Computed values

[transition-state theory on optB88-vdW//r2SCAN+rVV10] bare TiN(100) surface, reaction [C6H5O3P]H* + MoCl5 → [C6H5O3P]MoCl4* + HCl at a full inhibitor layer of phenylphosphonic acid (bound by PhPO3H2 → PC6H6O3* + ½ H2; 4.5 per nm²), 1.78 nm² supercell, gas pressure 10 Pa (remark: not checked against measurements; each molecule is taken to wait as the bound ion; from a constrained structure, not a true saddle; the adsorbed precursor is ionized, so this holds only at about one per cell; the final products' energy is unknown; with estimated vibrations): log10 of the net rate per site in s⁻¹, ignoring competing reactions (250 °C) = -23.0, log10 of the net rate per site in s⁻¹, ignoring competing reactions (400 °C) = -16.3, log10 of the net rate per site in s⁻¹, ignoring competing reactions (550 °C) = -13.7
[transition-state theory on r2SCAN+rVV10] Ru(0001) (clean surface), tricarbonyl(trimethylenemethane)ruthenium adsorbed on a full inhibitor layer of octylphosphonic acid (bound by OctPO3H2 → PC8H18O3* + ½ H2; 5.7 per nm²), less one molecule per cell,, 1.57 nm² supercell, gas pressure 10 Pa (remark: not checked against measurements; the reference layer relaxed to a lower form; with estimated vibrations): log10 of the equilibrium fractional coverage by the intact molecule, ignoring reactions (250 °C) = -8.9